Calculated properties

* monoclinic Cl8V3 in C2/m: r²SCAN+U+rVV10 in-plane effective electron mass m*e,∥ 4.8 m0, electron DOS mass mde 8.2 m0, effective density of states for electrons at T = 300 K 5.8e+20 cm^-3, spacing of the two lowest conduction bands in the spin channel of the CBM 0.15 eV, E_CBM(opposite spin) − E_CBM 1.74 eV, hole effective mass 12 m0
* monoclinic Br6Hg2Sr in C2/m: r²SCAN+rVV10 in-plane effective electron mass m*e,∥ 0.26 m0, electron DOS mass mde 0.30 m0, effective density of states for electrons at T = 300 K 4.2e+18 cm^-3, energy separation to the next conduction band 0.89 eV, hole effective mass 0.84 m0, in-plane hole mass 0.65 m0
* orthorhombic ordered HfSe1.5S0.5 in Pmn21: r²SCAN+rVV10 in-plane effective electron mass m*e,∥ 0.47 m0, electron DOS mass mde 2.3 m0, effective density of states for electrons at T = 300 K 8.6e+19 cm^-3, energy separation to the next conduction band 0.00 eV, hole effective mass 0.39 m0, in-plane hole mass 0.28 m0
* monoclinic O7STeTh in P21/c: r²SCAN+rVV10 in-plane effective electron mass m*e,∥ 5.3 m0, electron DOS mass mde 9.2 m0, effective density of states for electrons at T = 300 K 7e+20 cm^-3, energy separation to the next conduction band 0.00 eV, hole effective mass 8.2 m0, in-plane hole mass 9.7 m0
* monoclinic I6Mg2Sn in C2/m: r²SCAN+rVV10 in-plane effective electron mass m*e,∥ 0.80 m0, electron DOS mass mde 1.5 m0, effective density of states for electrons at T = 300 K 4.5e+19 cm^-3, energy separation to the next conduction band 0.03 eV, hole effective mass 1.1 m0, in-plane hole mass 1.2 m0
* monoclinic Cl6MgMn in C2: r²SCAN+U+rVV10 in-plane effective electron mass m*e,∥ 3.9 m0, electron DOS mass mde 2.1 m0, effective density of states for electrons at T = 300 K 7.4e+19 cm^-3, spacing of the two lowest conduction bands in the spin channel of the CBM 0.15 eV, E_CBM(opposite spin) − E_CBM 1.79 eV, hole effective mass 2.7 m0
* monoclinic AsF10H2Tl in P21/c: r²SCAN+rVV10 in-plane effective electron mass m*e,∥ 0.52 m0, electron DOS mass mde 0.96 m0, effective density of states for electrons at T = 300 K 2.4e+19 cm^-3, energy separation to the next conduction band 0.00 eV, hole effective mass 1.8 m0, in-plane hole mass 1.2 m0
* monoclinic Br6RuTl in C2/m: r²SCAN+rVV10 in-plane effective electron mass m*e,∥ 3.3 m0, electron DOS mass mde 5.9 m0, effective density of states for electrons at T = 300 K 3.6e+20 cm^-3, spacing of the two lowest conduction bands in the spin channel of the CBM 0.01 eV, hole effective mass 5.2 m0, in-plane hole mass 5.4 m0
* KVBr4 in P-1: r²SCAN+U+rVV10 in-plane effective electron mass m*e,∥ 10 m0, electron DOS mass mde 7.3 m0, effective density of states for electrons at T = 300 K 5e+20 cm^-3, spacing of the two lowest conduction bands in the spin channel of the CBM 0.86 eV, E_CBM(opposite spin) − E_CBM 1.29 eV, hole effective mass 3.0 m0
* orthorhombic BiS3Sb in Pnma: r²SCAN+rVV10 in-plane effective electron mass m*e,∥ 0.40 m0, electron DOS mass mde 0.34 m0, effective density of states for electrons at T = 300 K 4.9e+18 cm^-3, energy separation to the next conduction band 0.40 eV, hole effective mass 1.7 m0, in-plane hole mass 1.7 m0
* monoclinic CdS2O3·2H2O in P21/c: r²SCAN+rVV10 in-plane effective electron mass m*e,∥ 0.44 m0, electron DOS mass mde 0.47 m0, effective density of states for electrons at T = 300 K 8e+18 cm^-3, energy separation to the next conduction band 0.49 eV, hole effective mass 7.6 m0, in-plane hole mass 5.6 m0
* YScBr3 in C2/m: r²SCAN+rVV10 in-plane effective electron mass m*e,∥ 1.6 m0, electron DOS mass mde 3.2 m0, effective density of states for electrons at T = 300 K 1.5e+20 cm^-3, energy separation to the next conduction band 0.08 eV, hole effective mass 11 m0, in-plane hole mass 8.8 m0
* monoclinic FeMn5O12 in C2/m: r²SCAN+U+rVV10 in-plane effective electron mass m*e,∥ 1.5 m0, electron DOS mass mde 1.9 m0, effective density of states for electrons at T = 300 K 6.4e+19 cm^-3, spacing of the two lowest conduction bands in the spin channel of the CBM 0.03 eV, E_CBM(opposite spin) − E_CBM 0.20 eV, hole effective mass 4.6 m0
* triclinic F4Mo in P1: r²SCAN+U+rVV10 in-plane effective electron mass m*e,∥ 7.2 m0, electron DOS mass mde 15 m0, effective density of states for electrons at T = 300 K 1.4e+21 cm^-3, spacing of the two lowest conduction bands in the spin channel of the CBM 0.47 eV, hole effective mass 10 m0, in-plane hole mass 9.4 m0
* BiCrI6 in C2: r²SCAN+U+rVV10 in-plane effective electron mass m*e,∥ 2.8 m0, electron DOS mass mde 1.5 m0, effective density of states for electrons at T = 300 K 4.7e+19 cm^-3, spacing of the two lowest conduction bands in the spin channel of the CBM 0.15 eV, E_CBM(opposite spin) − E_CBM 1.71 eV, hole effective mass 1.6 m0
* MgAu2F8 in C2/m: r²SCAN+rVV10 in-plane effective electron mass m*e,∥ 0.90 m0, electron DOS mass mde 2.5 m0, effective density of states for electrons at T = 300 K 1e+20 cm^-3, energy separation to the next conduction band 0.02 eV, hole effective mass 4.4 m0, in-plane hole mass 25 m0